Simulation summary

Calculations on the aqueous cleavage of the Si-O bond of Si(OH)3-OSiH3 (a cluster model of SiO2) by HF2⁻ (4 further explicit waters, etchant at 1 mol/L, associative path) with ωB97M-V/SMD//B3LYP-D4 (remark: this method missed its lab check) yield a relative electronic energy of the pre-reactive complex (separated reactants set to zero) of -55.3 kJ mol⁻¹, a TS1 electronic energy relative to infinitely separated reactants (Si-F bond forming, H transferring) of -28.3 kJ mol⁻¹, an electronic energy of the intermediate (IM, adduct) relative to the separated-reactant asymptote of -48.8 kJ mol⁻¹, an electronic energy of TS2 (Si-O bond cleavage and H transfer) relative to the separated reactants of -19.9 kJ mol⁻¹ and a ΔE_el(separated reactants → product complex) of -62.8 kJ mol⁻¹.

Calculations on the intermediate in the aqueous cleavage of the Hf-O bond of Hf(OH)3-OHf(OH)3 (a cluster model of HfO2) by H3PO4 (3 further explicit waters, etchant at 1 mol/L, a path on which the metal first binds the new group; at this point: with the bond whole and a new group other than water on the metal) with ωB97M-V/SMD//B3LYP-D4 yield a Hf(central)–O(leaving) Wiberg index of 0.49, an IAO net charge q(Hf) of the central atom of 1.74 e and an IAO atomic charge on the departing O atom of -0.79 e.

Calculations on [Al(C2H4NO2)(H2O)4]²⁺ dissolved in water (octahedral, singlet, ligand bound by 1 O on N and 1 carbonyl O, protonated at amide N; ligand, in any protonation state: acetohydroxamate) with ωB97M-V/SMD//B3LYP-D4 with no outer waters yield a HOMO energy of -9.531 eV, an E_LUMO (possibly a diffuse state) of 0.324 eV, a solvation free energy (continuum model) of -907.3 kJ mol⁻¹ and a dipole moment (origin at the center of mass) of 10.56 D.

Calculations on the gas-phase silylation Si(CH3)3(N(CH3)2) + SiH4 → CH3Si(CH3)2SiH3 + HN(CH3)2 with ωB97X-D3(BJ) yield a molar reaction entropy Δ_rS at T = 298 K and p = 1 bar of 26.4 J/(mol K) and a ΔZPE_rxn of 9.4 kJ mol⁻¹.

Calculations on Ni on the N site in dititanium nitride (P42/mnm) with PBEsol on r2SCAN geometries (remark: not checked against measurements) yield a heat of solution of nickel (references: bulk Ni, N2) of 6.40 eV.

Calculations on interstitial H in amorphous InGaZnO4 of low density (5.24 g/cm³) (charge -1, as a hydroxyl whose O is bonded to Zn at 2.01 Å, Zn at 2.06 Å, In at 2.45 Å, with the next O 1.92 Å from H) with r²SCAN (remark: a learned potential made the glass; this method's wavenumbers just missed their lab check) yield a harmonic O-H stretching frequency of 3508 cm^-1, a d_O-H of 0.975 Å and a Bader charge on H of 0.58 e.

With harmonic transition-state theory on r2SCAN+rVV10//rev-vdW-DF2, we obtain for the reaction W((CH3)3CN)2(N(CH3)2)2* → W((CH3)3CN)2(N(CH3)2)* + N(CH3)2* on W(110) (remark: the same calculation in rev-vdW-DF2 missed its lab check on barriers) a log10 of the rate constant of the forward reaction in s⁻¹ at 200 °C of 12.1, a log10 of the rate constant of the forward reaction in s⁻¹ at 300 °C of 12.4, a log10 of the rate constant of the forward reaction in s⁻¹ at 400 °C of 12.6, a log10 of the reverse rate constant in s⁻¹ at 300 °C, per site at unit coverages of 1.3 and a log10 of the reactive sticking probability at 300 °C of 0.0.

With HSE06 on r2SCAN geometries, we obtain for an O atom (bonded to 3 In and 1 Ga at 1.87 to 2.30 Å) in amorphous In-Ga-O with In:Ga = 1:1 (defect-free quenched configuration #1) (remark: such values missed their lab check; a learned potential made the glass) a NQCC C_Q for ¹⁷O of -1.87 MHz.